## Li3As (Fm-3m)
GW (G₀W₀@PBE) results
calculated band gap: 1.9 eV

## Al5C3N (P63mc), uniaxially strained by +1% along [11-20]
r²SCAN results
lattice constant a: 3.290 Å
lattice constant c: 21.66 Å
density: 3.006 g/cm³
mean distance to the nearest neighbour: 1.923 Å
shortest distance from C to its first shell of neighbours: 1.888 Å
longest distance from C to its first shell of neighbours: 2.194 Å
lab value: unstrained Al5C3N (8H, P63mc): a = 3.281, c = 21.67 Å; unstrained Al5C3N (P63mc): density = 3.039 g/cm³ (X-ray density, X-ray diffraction)